DFT results

Crystal  Symmetry  Case  Method  Remark  Result
FeCo5  P-1  -  r2SCAN+SOC  -  orbital contribution to the Fe magnetic moment with spins oriented along [1 −0.56 0.14] 0.052 μ_B; orbital contribution to the Fe magnetic moment with spins oriented along [0 0.44 1] 0.053 μ_B
BaZrN2  P4/nmm  Nb at the Zr position  r2SCAN with HSE06 band edges  further charges may be stable  donor level (1+/0) above E_v 2.06 eV; donor level (1+/0) below E_c 0.00 eV